Simulation summary

N2H4 on a (2×1)-O overlayer at threefold hollows on Mo(110), θ_O = 1/2 ML (undissociated, 0.89 molecules/nm²) was studied in vdW-DF2, where its shortest interfacial N-Mo bond, adsorbate N to substrate Mo equals 2.40 Å.